Calculated properties

Q: What does PBE give for Fe4MnC2As [#140]?
A: The cell length a is 5.580 angstrom and the lattice parameter c is 10.15 angstrom.

Task: estimate the PBEsol result for ordered Sn0.3Ge0.4Si0.3 [#8] (-2% biaxial strain in the (001) plane).
Answer: DOS near EF (about ±0.2 eV) 0.121 states/eV per atom, energy relative to the unstrained structure 7.914 meV per atom and average in-plane stress (tensile positive) -2.387 GPa

Task: estimate the r2SCAN result for LuTaO4 (lutetium tantalate) [#115].
Answer: formation energy -3.45 eV atom⁻¹

Task: estimate the LAK result for CsBa2PI2 [#187].
Answer: me* 0.45 m₀

Q: What does PBEsol give for Ti3Ni3Al2 [Pm] (+2% biaxial strain in the (001) plane, other dimensions held)?
A: The theoretical band gap is 0.00 eV.

Q: What does rSCAN give for ordered W0.5Mo0.5PBr [#187]?
A: The DOS near EF (about ±0.2 eV) is 1.025 states/eV per atom.

Q: What does HSE06 give for the cesium silver titanium fluoride Cs2AgTiF6 [#225] (at 3 GPa)?
A: The largest atomic spin magnetic moment is 0.924 μ_B.

Task: estimate the GW (G₀W₀@PBE) result for ordered Sn0.5Ge0.5O2 [#65].
Answer: theoretical lowest direct band-gap energy E_dir 2.570 eV